Computed values

Q: What does DFT-r2SCAN give for Sc2AgAl3 [P-6m2]?
A: The mean Bader charge (Sc) is 1.42 e, the mean Bader charge (Ag) is -1.94 e and the mean Bader charge (Al) is -0.30 e.

Task: estimate the DFT-r2SCAN result for La₈C₈Cl₅ [P2₁/c, monoclinic].
Answer: mean Bader charge (La) 1.69 e, mean Bader charge (C) -1.17 e and mean Bader charge (Cl) -0.84 e

Task: estimate the r2SCAN+rVV10 result for RbNa4Br5 [C2/m].
Answer: mean Bader charge (Rb) 0.81 e, mean Bader charge (Na) 0.88 e and mean Bader charge (Br) -0.86 e

Q: What does r2SCAN+rVV10 give for Ca₃Zn₂Sb₄ [C2/m, monoclinic]?
A: The mean Bader charge (Ca) is 1.41 e, the mean Bader charge (Zn) is 0.20 e and the mean Bader charge (Sb) is -1.16 e.